Simulation summary

r2SCAN+rVV10 predicts that a KCuO(110) slab (#139) has an ionization energy of 2.77 eV.
r2SCAN+rVV10 predicts that the (111) surface of Ba3RuO6 (P21/c) has an ionization energy of 4.56 eV.
r2SCAN+rVV10 gives a MgSO4·H2O(111) slab (#15) an ionization energy of 7.25 eV.
DFT-r2SCAN gives the (0001) surface of NaScS2 (P63/mmc) an ionization energy of 2.66 eV.
DFT-r2SCAN predicts that the (112) surface of SrFe2(P2O7)2 (P-1) has an ionization energy of 7.86 eV.
r2SCAN+rVV10 predicts that the (001) surface of dehydroxylated pyrophyllite (Al2Si4O11) (P-1) has an ionization energy of 7.27 eV.
DFT-r2SCAN gives a HoAsSe(100) slab (#62) (remark: 4f levels left out) an ionization energy of 5.84 eV.
DFT-r2SCAN gives the (100) surface of CsTaN2 (I-42d) an ionization energy of 2.83 eV.
r2SCAN+rVV10 predicts that a TlHoTe2(0001) slab (#166) (remark: 4f levels left out) has an ionization energy of 3.83 eV.
DFT-r2SCAN gives a chalcopyrite CuGaTe2(110) slab (#122) an ionization energy of 4.88 eV.
r2SCAN+rVV10 gives a 2H-VSe2(0001) slab (#194) an ionization energy of 5.86 eV.
DFT-r2SCAN gives a BaSiO3(001) slab (#19) an ionization energy of 5.14 eV.
r2SCAN+rVV10 predicts that the (001) surface of PbSnS2 (P21/m) has an ionization energy of 3.87 eV.
DFT-r2SCAN gives a ScV3O9(10-1) slab (#15) an ionization energy of 8.24 eV.
r2SCAN+rVV10 predicts that an AgGa5O8(100) slab (#216) has an ionization energy of 5.26 eV.
r2SCAN+U+rVV10 predicts that the (10-11) surface plane of black dioptase (CuSiO3) (#148) has an ionization energy of 6.97 eV.